First-principles data

Hf2GaC (R-3m) (+1.5% uniaxial strain along [11-20], other dimensions held) was studied in DFT-HSE06, where its density of states within about 0.2 eV of the Fermi energy equals 0.233 states/eV per atom, its mean Fermi speed equals 6.636 10⁵ m/s, its elastic strain energy equals 3.512 meV atom⁻¹ and its σ_uniaxial (tensile > 0) equals 4.512 GPa.
Within DFT-r2SCAN, orthorhombic YNiB₂ (yttrium nickel boride) (Amm2, #38) (at 2 GPa) is found to have a density of states within about 0.2 eV of the Fermi energy of 0.573 states/eV per atom and a mean Fermi speed of 2.834 10⁵ m/s.
Within r²SCAN-L, cubic IrRhCuSi (iridium rhodium copper silicide) (F-43m, #216) is found to have a density of states within about 0.2 eV of the Fermi energy of 0.353 states/eV per atom and a mean Fermi speed of 6.076 10⁵ m/s.
Within AM05, orthorhombic In₂Al₂N₃As (Pmm2, #25) is found to have a density of states within about 0.2 eV of the Fermi energy of 0.116 states/eV per atom.
Within SCAN, La3Zn2Sn (P4/mmm) (on the lattice of La3Zn2Al) is found to have a density of states within about 0.2 eV of the Fermi energy of 0.845 states/eV per atom.
Within DFT-PBEsol, trigonal BaYZn₂Ge₂ (barium yttrium zinc germanide) (P-3m1, #164) (on the lattice of BaCaZn2Ge2) is found to have a density of states within about 0.2 eV of the Fermi energy of 0.659 states/eV per atom, a directionally averaged bare plasma frequency of 3.201 eV, a basal-plane Drude plasma energy ħω_p of 3.722 eV, a ρ × λ (directional average) of 19.06 10⁻¹⁶ Ω m² and an ab-plane ρ × λ of 14.35 10⁻¹⁶ Ω m².
Within DFT-PBEsol, tetragonal Ba-Zn compound Ba₄Zn (I4/m, #87) is found to have a density of states within about 0.2 eV of the Fermi energy of 1.240 states/eV per atom, a G_Hill of 7.79 GPa, an E_Hill of 19.23 GPa, an elastic stiffness constant C11 of 18.38 GPa, an elastic stiffness constant C12 of 10.53 GPa and an elastic stiffness constant C13 of 5.45 GPa.
Within rev-vdW-DF2, delta-AuSn (-0.5% uniaxial strain along [0001]) is found to have a density of states within about 0.2 eV of the Fermi energy of 0.341 states/eV per atom, a mean Fermi speed of 11.34 10⁵ m/s, an elastic strain energy of 0.178 meV atom⁻¹ and a σ_uniaxial (tensile > 0) of -0.576 GPa.
tetragonal Co-Cu compound Co₃Cu (P4/mmm, #123) was studied in DFT-PBEsol, where its density of states within about 0.2 eV of the Fermi energy equals 1.107 states/eV per atom, its mean Fermi speed equals 2.806 10⁵ m/s, its spin polarization ratio near the Fermi energy equals -72.03 % and its maximum local spin moment equals 1.601 μB.
Within WC, W4MoN5 (P-6m2) is found to have a density of states within about 0.2 eV of the Fermi energy of 0.547 states/eV per atom.
cubic Sc-Ru-Ni compound Sc₂RuNi (Fm-3m, #225) was studied in HSE03+SOC, where its density of states within about 0.2 eV of the Fermi energy equals 0.305 states/eV per atom and its mean Fermi speed equals 5.165 10⁵ m/s.
TiAl3-type TaPd₃ (+1.2% uniaxial strain along [100]) was studied in DFT-r2SCAN, where its density of states within about 0.2 eV of the Fermi energy equals 0.341 states/eV per atom, its mean Fermi speed equals 5.569 10⁵ m/s, its elastic strain energy equals 1.087 meV atom⁻¹ and its σ_uniaxial (tensile > 0) equals 1.867 GPa.
Within optB88-vdW, TiSn2Se6 (C2/m) (-2% biaxial strain in the (001) plane) is found to have a density of states within about 0.2 eV of the Fermi energy of 0.350 states/eV per atom, an elastic strain energy of 4.953 meV atom⁻¹ and an average of the two in-plane principal stresses (tension taken as positive) of -1.557 GPa.
orthorhombic TiVSi₂ (titanium vanadium silicide) (Immm, #71) was studied in DFT-r2SCAN, where its density of states within about 0.2 eV of the Fermi energy equals 0.559 states/eV per atom, its mean Fermi speed equals 4.578 10⁵ m/s, its directionally averaged bare plasma frequency equals 5.288 eV and its ρ × λ (directional average) equals 9.806 10⁻¹⁶ Ω m².
YNi2Ga2C (P4/mmm) was studied in SCAN+rVV10, where its density of states within about 0.2 eV of the Fermi energy equals 0.396 states/eV per atom.
rhombohedral Sr-Ni-Au-Cd compound SrNiAuCd (R3m, #160) (+4.5% biaxial strain in the (11-20) plane) was studied in TASK, where its density of states within about 0.2 eV of the Fermi energy equals 0.380 states/eV per atom and its mean Fermi speed equals 5.963 10⁵ m/s.